First-principles data

When the reaction aniline → NHPh* + H* (by N-H scission) on Ru(0001) precovered with one monolayer of H in threefold fcc hollows (surface cell area 1.01 nm²) is calculated with RPBE//r2SCAN+rVV10 (remark: not checked against measurements), the reaction energy (from the separated reactants to the adsorbed products) is 2.40 eV.
When the reaction C-H* + RuO4 → C-(RuO4·H)* on amorphous SiO2 with 4.1 Si-CH3 per nm² (1.45 nm² cell) is calculated with HSE06-D3(BJ)//r2SCAN+rVV10 (remark: not checked against measurements; may include the release of crowding strain; one patch of a glass that a learned potential made; the slab may have a lower form), the reaction energy (from the separated reactants to the adsorbed products, with the surface annealed) is -1.90 eV.